Crystal & System & Method & Remark & 0 K thermochemical threshold energy [eV] \\
\hline
gas-phase ion-pair formation e⁻ + tBuOH → OtBu⁺ (rearranged) + H⁻ + e⁻ & parent molecule: tert-butanol & ωB97M-V//ωB97X-D3(BJ) & not checked against measurements & 9.51 \\